Calculated properties

| crystal | space group | system | functional | remark | result | experiment |
|---|---|---|---|---|---|---|
| KCaBiI6 | P312 | - | PBEsol | - | effective mass of electrons 0.88 m0 | - |
| AgMgSr2 | Amm2, no. 38 | - | r²SCAN | - | N(E) within ~0.2 eV of E_F 0.721 states/eV per atom; Fermi-surface average of v_F 4.610 10⁵ m/s; orientationally averaged unscreened plasma frequency 3.906 eV; direction-averaged ρλ 19.12 10⁻¹⁶ Ω m² | - |
| Sc3GaO | P63/mmc | - | r2SCAN+D3(BJ)-ATM | - | cell volume per atom 16.4 Å3/atom | - |
| CaCuFTe | P4/nmm, no. 129 | +1.5% (001) biaxial strain, out-of-plane dimension fixed | PBEsol | - | softest optical mode frequency at q = 0 (negative if unstable) 32.39 cm-1 | - |
| Sc3Rh3Ge2Si | P-62m | - | MACE-MPA-0 (machine-learned potential) | without LO-TO splitting | ω_max(Γ) 364 cm-1 | - |
| HfSe6TaTi | P3m1, no. 156 | - | r2SCAN+rVV10 | - | cell parameter a 3.599 Å; c-axis length 18.53 Å; ρ 7.040 g/cm³; average nearest-neighbor distance 2.604 Å | - |
| AgAu2C6LiNa2 | C2, no. 5 | - | r²SCAN | - | direction-averaged optical dielectric constant 4.046; mean long-wavelength refractive index 2.012 | - |
| Co2P2Y | I4/mmm, no. 139 | under biaxial strain of -1.6% in the (100) plane | PBEsol | - | computed E_gap 0.00 eV | - |
| AuBr2Cs3 | I4/mmm, no. 139 | - | PBEsol | - | Debye temperature from elastic constants 100.7 K | - |
| KSTeY | R3m, no. 160 | - | M06 | - | computed minimum direct band gap 3.276 eV | - |
| TiBC | P63/mmc | - | r2SCAN+D3(BJ)-ATM | - | N(E) within ~0.2 eV of E_F 0.477 states/eV per atom; orientationally averaged unscreened plasma frequency 6.682 eV; intraband plasma energy for polarisation parallel to the basal plane 6.592 eV; c-axis Drude plasma frequency 6.857 eV; direction-averaged ρλ 6.381 10⁻¹⁶ Ω m²; ρλ perpendicular to the c-axis 6.710 10⁻¹⁶ Ω m² | - |
| Br3In2Na | Immm, no. 71 | - | HSE06 | - | computed minimum direct band gap 2.370 eV | - |
| zinc-blende CdSe | - | under biaxial strain of +1% in the (110) plane | r²SCAN | without LO-TO splitting | ω_max(Γ) 162 cm-1 | unstrained CdSe (zincblende, F-43m): zone-centre TO phonon 169 cm⁻¹ (300 K) |
| FeHf2Mn3 | R-3m, no. 166 | - | PBEsol+DMFT | - | maximum PM-phase persistent d-shell moment 0.790 μ_B; largest instantaneous d-shell magnetic moment 2.164 μ_B; quasiparticle mass enhancement 1.809 | - |
| ZrAgGa | P63/mmc | - | optPBE-vdW | - | N(E) within ~0.4 eV of E_F 0.704 states/eV per atom | - |
| FrRbS3Se | Cm, no. 8 | - | PBEsol | - | cell volume per atom 30.5 Å3/atom | - |